compound  symmetry  theory  result
SrCaTc2O8  I-4  DFT (r2SCAN)  shortest Tc–O distance 1.77 Å; shortest Ca–O distance 2.46 Å; shortest Sr–O distance 2.53 Å
Y3RhPt2Sn3  P-62m  DFT (r2SCAN)  avg. Im ε_inter for λ from 800 to 2500 nm 13
Ag2MgSnS4  P-42m  DFT (r2SCAN)  energy separation between the two highest valence bands 0.00 eV
ordered Na0.5Li0.5ZnBr3  C2/c, No. 15  hybrid DFT (HSE06)  calculated lowest direct bandgap 4.47 eV; calculated band gap including spin-orbit coupling 4.39 eV